First-principles data

SrGeSe₂ [Pmc2₁] was studied in r2SCAN meta-GGA, where its ρ equals 5.01 g/cm^3, its E_compound − E_competing phases equals 50 meV atom⁻¹ and its energy of cohesion equals 3.96 eV per atom. Ba₃Fe₃NbSi₂O₁₄ [P321] was studied in r2SCAN+U (remark: without scattering by spins), where its a-axis lattice thermal conductivity κ_lat at 300 K (r2SCAN+U, phonon BTE) equals 1.70 W/m-K, its lattice thermal conductivity along the b axis at 300 K (BTE, r2SCAN+U) equals 1.70 W/m-K, its c-axis lattice thermal conductivity at 300 K from the Boltzmann transport equation with r2SCAN+U equals 2.70 W/m-K, its largest principal value of the r2SCAN+U BTE lattice thermal conductivity tensor at 300 K equals 2.70 W/m-K and its average lattice thermal conductivity of the isotopically pure crystal at 300 K (BTE, r2SCAN+U) equals 2.04 W/m-K. CoPt₃O₆ [Cmmm] (temperature: 300, mass of: Co, mass: 118.0) was studied in Boltzmann equation in r2SCAN+U, with Co's mass set to 118, where its mean relative phonon linewidth at 300 K (BTE, r2SCAN+U, one element's mass changed) equals 0.78 %, its κC/(κP + κC) at T = 300 K (phonon BTE, r2SCAN+U, mass substitution on one element) equals 0.71 %, its τ_4ph⁻¹/τ_tot⁻¹ of heat-carrying modes (300 K, BTE, r²SCAN+U, modified mass for one element) equals 7.7 % and its phonon mean free path at 50% cumulative lattice thermal conductivity at 300 K (BTE, r2SCAN+U, one element's mass changed) equals 73.4 nm. HfZr₄C₅ [I4/mmm] was studied in Eliashberg theory (on r2SCAN's linear response, with PBEsol's spin-orbit correction), where its r2SCAN electronic specific heat coefficient γ, including any spin-orbit correction equals 3.03 mJ/(mol K²), its superconducting transition temperature from anisotropic Eliashberg theory in r2SCAN, including any correction for spin-orbit coupling equals 0.0 K, its electron-phonon coupling constant equals 0.18, its superconducting transition temperature from isotropic Eliashberg theory equals 0.0 K, its r2SCAN λ⟨ω²⟩ with spin-orbit correction where applied equals 452 meV² and its α²F-weighted log-average phonon energy from r2SCAN, including any correction for SOC equals 40.7 meV. Ba₂TeO₅(0 0 1) surface [Pnma] was studied in r2SCAN+rVV10, where its γ_surf equals 0.65 J/m2. ZnSiAsP [I2₁2₁2₁] was studied in HSE06 hybrid DFT, where its lattice thermal conductivity along the most conductive direction at 300 K from the Boltzmann transport equation with HSE06 equals 20.29 W/m-K and its HSE06 isotope effect P = κ_pure/κ_nat − 1 on the lattice thermal conductivity at 300 K equals 3.36 %. Measurements on Ca3Ti2O7 (Cmc21) find a formation enthalpy of -4004 kJ/mol (298 K). Ca3Ti2O7 [Cmc21] was studied in HSEsol, where its enthalpy of formation equals -3.33 eV per atom. AgZn₂InTe₄ [I4̄2m] was studied in r2SCANh, where its calculated band gap equals 1.58 eV. MgSnP2 [I-42d] was studied in HSE06 hybrid DFT, where its total magnetic moment per atom equals 0.00 Bohr magnetons per atom. Within HSE06 hybrid DFT, Ba₅Hf₄S₁₃ [I4/mmm] is found to have a calculated band gap of 1.40 eV. Rb2HgSnS4 [C2] was studied in at 1550 nm, r2SCAN carried to HSE06's gap by Miller's rule, where its largest effective NLO coefficient among phase-matching directions at 1550 nm equals 9.74 pm/V, its second-order nonlinear coefficient d at 1550 nm for identically polarised fields, maximised over direction equals 15.88 pm/V, its powder SHG coefficient at 1550 nm equals 8.92 pm/V and its phase-matched figure of merit d_eff²/n³ at 1550 nm equals 10.89 pm²/V². Within r2SCAN+rVV10, Zn2Sn2Sb3P [C2] is found to have a r2SCAN-BTE phonon thermal conductivity at 300 K, maximised over all directions of 10.94 W/m-K.